At the PBEsol level, the band of the antisymmetric Hf-O stretch of O bonded to two Hf and Mo (mixed with the Hf-O stretch of O bonded to two Hf and Mo; antisymmetric Mo-O stretch of O bonded to two Hf and Mo; the lower in wavenumber of 2 such; one mode per cell) at the reacting site after the step O-H* + O-MoO2Cl* → (O)2MoO2* + HCl (earlier: MoO2Cl2 binds at O-H and loses Cl as HCl) on hydroxyl-covered monoclinic HfO₂(001) with 7.6 bridged OH groups per nm² (lateral cell size 1.1 nm²) (remark: not checked against measurements; the product may have lower forms; less sure, as it couples to atoms that were held; rough, from few k-points) shows an IR intensity per cell summed over both in-plane directions of 410 km/mol.

According to r2SCAN, an O vacancy holding one H (charge 0; as H on metal; the missing O was bonded to 2 In and 1 Zn; nearest metals Zn at 2.0 Å, In at 2.1 Å, In at 2.6 Å, Zn at 2.8 Å and Zn at 3.0 Å) in amorphous ternary oxide containing indium and zinc in a mole ratio of 1 to 5 (remark: not checked against measurements; a learned potential made the glass; it may ionize in a larger cell; this form is never the stable one in HSE06) has a standard deviation of the full EPR spectrum due to In, Ga and H hyperfine splittings of 250.1 mT, an overall ESR hyperfine broadening from In, Ga and H nuclei (standard deviation σ, single dominant nucleus excluded) of 10.8 mT and a spin PR (fraction of the ~150-atom supercell) of 0.066.

According to r2SCAN+rVV10 on r2SCAN geometries, the recoil ejection of H from the surface of Si(100)-(2×1), with one H on each dimer atom, then modified (added HCl: 1.7 per nm²) (kick along the outward normal to the H atom, which has 1 H-Si bond to the surface and lies 0.56 Å below the highest atom, 1.18 nm² cell at 0 K) (remark: the same calculation in r2SCAN missed its lab check on differences between elements' cohesive energies) has a single-point removal energy of neutral H with no geometry optimization of 3.52 eV.

According to r2SCAN, Ge on Si's site next to interstitial O in alpha-quartz SiO2 [P3221] (in its lowest form at each charge) (remark: not checked against measurements) has a trace of the relaxation volume tensor for q = -2, EF at the VBM of 35.1 Å^3, a relaxation volume at charge -2, Fermi level at the bottom of the conduction band of 5.3 Å^3, a dE_f/dε_∥ ((001) biaxial strain, tension positive, charge state -2, EF = E_VBM) of -211 meV/%, a dE_f/dε for uniaxial stress ∥ [100] (ε > 0 in tension, q = -2, EF = E_VBM, min. over orientations) of -115 meV/% and an upper limit over orientations of the formation energy vs. tensile strain slope, uniaxial stress along [100], charge -2, Fermi energy at the valence band edge of -73 meV/%.

At the r2SCAN-D4//rev-vdW-DF2 level, solid Cr(C8H11N)(CO)3 (C8H11N has SMILES CN(C)c1ccccc1) (molecular crystal, space group P-1, 4 formula units per primitive cell) (remark: the same calculation in rev-vdW-DF2 missed its lab check on differences between like compounds; melting and decomposition are ignored; this method overstates metal-organics' vapor pressures, on average over tenfold) shows a log10 VP (Pa, 25 °C) of -3.4, a log10 VP (Pa, 100 °C) of 0.5, a log10 VP (Pa, 150 °C) of 2.4, a log10 VP (Pa, 200 °C) of 3.8 and a sublimation temperature at 1 Torr vapor pressure of 415 K.

At the RPBE level, O transport along the Σ9 (114) symmetric [1-10]-tilt grain boundary in face-centered cubic Ir (remark: the same calculation in r2SCAN missed its lab check) shows an O interstitial migration barrier along [1-10] of 0.39 eV and an O interstitial migration barrier along [22-1] of 2.44 eV.

According to LAK on r2SCAN+rVV10 geometries, Br-substituted γ-InSe (R3m, 6.25% Br on the Se site, 1.1×10²¹ cm⁻³) (layered bulk crystal, neutral dopants repeated periodically, site touching 3 In in the upper half of its layer along z, lattice constants of the undoped crystal (r2SCAN+rVV10), site symmetry 3m, SOC excluded) (remark: not checked against measurements; another form is close in energy, and other methods may prefer it; its carriers are neither clearly free nor bound; the conduction band edge is ill-defined) has a doping-induced shift of the lowest level of the split conduction band edge (minority spin) of -0.063 eV, a weight of the conduction band minimum (CBM) state in its lowest split level, minority spin of 83 %, a ΔE_CBM (doped − undoped, 2nd-lowest sublevel, minority spin) of 0.183 eV and a minority-spin spectral weight of the second-lowest CBM sublevel of 16 %.

According to r2SCAN+rVV10, a gain peak (mostly the C-O stretch of O bonded to C and Ru; the lower in wavenumber of 2 such) in the infrared difference spectrum (after less before, reacting groups only, field normal to the surface, 20 cm-1 line width) of the step W(CO)6 → W(CO)5* + CO* on uncovered (0001) face of ruthenium (lateral cell size 1.0 nm²) (remark: such values missed their lab check in r2SCAN+rVV10; the product may have lower forms) has a harmonic normal-mode frequency of 1518 1/cm.

According to r2SCAN-D4/SMD//B3LYP-D4, the aqueous cleavage of the Si-F bond of Si(SiH3)3-F (a cluster model of silicon after a halogen's etch) by acid hydrolysis with H3O⁺ (2 further explicit waters, etchant at 1 mol/L, direct path with no adduct) (remark: this method missed its lab check; probably too high, as the hydronium must stay beside the bond) has a ΔG(separated reactants → reactant complex) at 25 °C of 32.6 kJ/mol, a Gibbs free energy of the transition state (Si–O formation, Si–F cleavage and H transfer) relative to the separated reactants at 25 °C of 81.8 kJ/mol and a Gibbs free energy change from the separated reactants to the product complex at 25 °C of 62.8 kJ/mol.

According to r2SCAN, Zr migration by the vacancy mechanism in MoSi2 [I4/mmm] (on Mo's site, paired with a vacancy of Mo) (remark: this method missed its lab check; may not be converged with the cell's size; an upper bound) has an activation energy of diffusion at a fixed vacancy concentration of 6.02 eV.

According to rev-vdW-DF2//r2SCAN+rVV10, acetic acid adsorbed on AlN(10-10), with one NH2 on each top Al and one H on each top N (associative (non-dissociative) adsorption at 1.08 nm⁻²) (remark: not checked against measurements; at best metastable, as a reacted form is lower in r2SCAN+rVV10) has an electronic adsorption energy ΔE_ads, exothermic negative of -0.60 eV.

According to r2SCAN ΔSCF on r2SCAN+rVV10 geometries, a Cl atom (in Cl3Ga; bonded to Ga; accepting an H bond from O; one of 6 alike) of reacted Ga2Cl6 (split into 2 × Cl3Ga (on O)) on hydroxylated α-Al₂O₃ (0001) facet with bridge-bonded OH at a surface concentration of 15.3/nm² (adsorbed at a surface density of 0.73 × 10¹⁴ per cm²) (remark: its lab check passed, but had no case like this; other products may be lower) has a Cl 2p3/2 binding energy (referenced to the vacuum level of the adsorbate-free surface, calibrated to one measured line) of 203.23 eV.